At the r2SCAN ΔSCF level, an O atom (bonded to 1 B at 1.42 Å, 1 Ti at 2.06 Å and 1 Hf at 2.12 Å; bonded to the added B; 1.9 Å into the amorphous HfO2 from the electrode's outer plane) at interstitial B (2.4 Å into the amorphous HfO2 from the electrode's outer plane) in a stack of TiN(001)–amorphous HfO<sub>2</sub>–TiN(001) junction with O added at an areal density of 5.2 nm⁻² (remark: atoms' shifts narrowly missed their lab check; one small model of the interface; the stack has a lower, rebuilt form; includes a wider rearrangement of the stack; the oxide's binding energies are probably too high) shows an O 1s core-electron binding energy (CEBE) from the Fermi level, with one-line calibration to experiment of 531.68 eV.
At the ωB97M-V//ωB97X-D3(BJ) level, gaseous Hf(NCO)2 (name: bis(isocyanato)hafnium) shows a spin multiplicity of the lowest electronic state of 1.
According to HSE06 on r2SCAN geometries, an In atom (with a share of the trapped electrons; neighbours O at 2.01, 2.15, 2.17 and 2.36 Å; nearest metal Ga at 2.63 Å; 1.63 Å from the defect) at an O vacancy holding one H (charge -1; as H on metal; the missing O was bonded to 2 In and 2 Zn; nearest metals Ga at 1.6 Å, In at 1.6 Å, Zn at 2.1 Å, Ga at 3.2 Å and Zn at 3.4 Å) in amorphous In-Ga-Zn oxide (In:Ga:Zn = 3:1:1) (remark: such values missed their lab check, which had only other elements; a learned potential made the glass; it may ionize in a larger cell; metals trap two of the electrons, and in HSE06 such forms are almost never as stable as charge +1) has a QCC C_Q for In-115 of 216 MHz and an EFG asymmetry parameter η of 0.57.
According to ωB97M-V//ωB97X-D3(BJ), dissociative electron ionisation of isolated InF(OH)<sub>2</sub> (products: InF(OH), OH⁺, 2 e⁻) (remark: not checked against measurements) has an E<sub>th</sub> (thermochemical, 0 K) of 16.45 eV.